Computed values

strontium zirconium trioxide (SrZrO3) in P4/mbm by SevenNet-l3i5 (machine-learned potential) → formation energy per atom -3.23 eV/atom [experiment: SrZrO3 (Pnma): formation enthalpy -1778.2 kJ/mol, or -3.686 eV/atom (298 K)]
CuAuHf4 in C2/m, -2% biaxial strain in the (001) plane by GGA-PBE → density of states within about 0.2 eV of the Fermi energy 0.487 states/eV per atom, E_strained − E_unstrained 9.875 meV per atom, half-trace of the in-plane stress tensor (compression negative) -4.052 GPa
Ni2IrGeSi2 in Pm by GGA-PBEsol → crystal density 9.620 g/cm^3, ⟨d_NN⟩ 2.369 angstrom, unit cell dimension a 4.865 angstrom, unit-cell edge length b 3.371 angstrom, c 9.228 angstrom, conventional-cell β 90.07 °
SnCO4 in I-4 by PBE0@PBE → calculated minimum direct band gap 5.622 eV
SnCo3PtS2 in R-3m by GGA-PBEsol → maximum spin magnetic moment on a single atom 0.771 μB
TiSi2O6 in C2, -1% biaxial strain in the (001) plane by GLLB-SC → calculated band gap 6.76 eV
InSc2YN4 in P1 by PET-OMat-S (machine-learned potential) (remark: without LO-TO splitting) → highest-frequency Γ mode without LO–TO splitting 586 cm^-1
Pb4C3Ge in P-4m2, +3% biaxial strain in the (001) plane by PBE+D3(BJ) → density of states within about 0.2 eV of the Fermi energy 0.212 states/eV per atom
Na2Mn3PdO6 in P-1 by PBE+U → unit cell dimension a 6.248 angstrom, unit-cell edge length b 6.256 angstrom, c 6.513 angstrom
PbCdO2, two-dimensional crystal, -2% biaxial strain in its plane by MS2 (remark: doubtful) → E_vac − E_CBM 2.59 eV
CoSn3 in P42/mnm by GGA-PBE → magnetization M 0.19 Bohr magnetons per atom
HfNb in R-3m by PET-OMAD-S (machine-learned potential) → mean atomic volume 19.7 Å³ per atom
Si7Ge in P-43m, -1.2% biaxial strain in the (001) plane by GFN1-xTB (tight binding) → calculated minimum direct band gap 0.182 eV
In2NSb in R-3m by PET-OMat-S (machine-learned potential) (remark: doubtful: it relaxed to a cell whose proportions differ from the given one's by over 8%) → formation energy per atom 0.30 eV/atom
Ni12Co4La7 in I-42m by GGA-PBE → unit cell dimension a 7.297 angstrom, c 14.53 angstrom
Ga4Hg11P4Cl16 in C2/m, -1% uniaxial strain along [001] by LDA → longest Ga bond length in the first coordination shell 2.189 angstrom, mean transverse strain ε_trans 0.519 %